Calculations on ε-Cu$_{3}$Sn (Pmmn, no. 59) with PBEsol+D3(BJ) (remark: doubtful: it includes the strain energy of another functional's geometry) yield a heat of formation of -0.06 eV atom⁻¹. In experiments on it, the formation enthalpy is -0.085 eV/atom (orthorhombic Cu3Ti type). Calculations on $\mathrm{Mn_{Zn}}$ (site 3 of 3) in MgZnO$_{2}$ (P3m1, no. 156) (11.1% Mn substitution) with HSE06 (remark: doubtful) yield a calculated widest gap in the density of states around E$_{F}$ of 2.204 eV. In the lab, Mg0.5Zn0.5O (alloy) shows a band gap of 4.5 eV (film, metastable solid solution). With PBEsol, we obtain for Ti$_{5}$SnN$_{6}$ (C2/m, no. 12) a density of states within about 0.4 eV of the Fermi energy of 0.460 states/eV per atom. Calculations on a (11-20)-oriented surface of MoSi$_{3}$C$_{4}$ (P3m1, no. 156) (slab thickness = 7.7 Å) with revPBE yield a density of states within about 0.2 eV of the Fermi energy of 0.303 states/eV per atom. With LDA, we obtain for a sheet of PbBr2 (Cmce) (1 layer) a valence band maximum below the vacuum level of 7.22 eV. Calculations on a (001)-oriented surface of HfO$_{2}$ (Pbca, no. 61) (slab thickness = 15.1 Å) with vdW-DF-cx yield an electron affinity (EA) of 3.83 eV. As measured, HfO2 (phase not stated) has an electron affinity of 2.5 eV. Calculations on the (101) surface of CuAl2-type CrSb2 (I4/mcm) (10.6 Å film) with r2SCAN (remark: doubtful) yield a vacuum work function of 4.39 eV. Calculations on a (10-10)-oriented surface of AgPd$_{2}$AuSn$_{2}$ (P-3m1, no. 164) (slab thickness = 4.0 Å) with PBEsol yield a density of states within about 0.2 eV of the Fermi energy of 0.481 states/eV per atom. With PBEsol, we obtain for the (11-20) surface of CdZnSSe (R3m) (12.0 Å film) an electron affinity (EA) of 4.23 eV. With PBE, we obtain for $\mathrm{C_{N}}$[0] (next to 5 Ta) in Ta$_{5}$NbC$_{3}$N$_{3}$ (Imm2, no. 44) (vs. pure elements, 36 atoms/cell) (remark: doubtful: it includes the strain energy of another functional's geometry) a formation energy of 2.45 eV. Calculations on HfZrCO (R3m) with MACE-MPA-0 (machine-learned potential) yield a heat of formation of -1.86 eV atom⁻¹. Calculations on $\mathrm{Al_{P}}$[0] (site 5 of 6) in GaAl$_{5}$P$_{6}$ (P3m1, no. 156) (vs. pure elements, 36 atoms/cell) with PBE (remark: doubtful: it includes the strain energy of another functional's geometry) yield a formation energy of 3.44 eV. Calculations on a (10-10)-oriented surface of InScS$_{3}$ (P6$_{3}$/mmc, no. 194) (slab thickness = 14.4 Å) with LDA yield a valence band maximum below the vacuum level of 5.80 eV. Calculations on a (11-20)-oriented surface of SnGe (R-3m, no. 166) (4.4 Å thick hydrogen-passivated film) with PBE yield a valence band maximum below the vacuum level of 4.99 eV. Calculations on NaLaScNbO$_{6}$ (C2/m, no. 12) with PBEsol yield a lattice parameter along the a axis of 7.893 Å, a lattice constant b of 7.992 Å and a c-axis length of 7.987 Å. Calculations on a (110)-oriented surface of NbNO (I4$_{1}$md, no. 109) (slab thickness = 4.2 Å) with PET-MAD-S 1.6+D3(BJ) (machine-learned potential) yield a surface formation energy of 2.03 J/m^2.